Simulation summary

Zr4BN2 (Cmcm)
functional: r²SCAN
bare conduction-electron plasma energy Ep: 2.87 eV
minimum unscreened plasma energy over polarizations: 2.59 eV
lowest plasmon frequency: 17.34 eV
solar absorptance of an opaque sample: 47 %
fraction of daylight transmitted by a 10-nm-thick film: 31 %
spectral width of the hyperbolic regime: 0.00 eV

CeEuV2O8 (I-4m2, No. 119)
functional: r²SCAN
atomic volume: 14.3 Å^3/atom